RPBE on r2SCAN geometries gives Na on Mo's site in amorphous MoN (mean over sites) (remark: not checked against measurements; a learned potential made the glass; other atoms move most in some hops; some hops don't start from their lowest state; some hops end in hardly any well; only 2 sites gave a value; sites were chosen for an easy hop of the host's atom) an activation barrier for a jump into an adjacent vacant Mo site of 0.31 eV.
RPBE on r2SCAN geometries gives platinum in place of an molybdenum atom in amorphous MoN (mean over sites) (remark: not checked against measurements; a learned potential made the glass; sites were chosen for an easy hop of the host's atom) an activation barrier for a jump into an adjacent vacant Mo site of 0.59 eV.